Calculated properties

Al₃Cs₃OSe₅ (P-1, triclinic) by r²SCAN => calculated band gap 3.24 eV